formula & symmetry & case & method & result \\
\hline
12R-Ba4ZrRu3O12 & - & - & r²SCAN & mean phonon frequency ⟨ω⟩ for Ba atoms 92 cm-1; mean phonon frequency ⟨ω⟩ for Zr atoms 225 cm-1; mean phonon frequency ⟨ω⟩ for Ru atoms 263 cm-1; mean phonon frequency ⟨ω⟩ for O atoms 388 cm-1 \\
Al2 Ba3 P4 & C2/c & temp. 300 K & r2SCAN+rVV10 & median mean free path (MFP) of heat-conducting phonons 57 nm; median velocity of the phonons responsible for heat conduction 2.3 km s⁻¹; median phonon lifetime (heat-carrying modes) 20 ps \\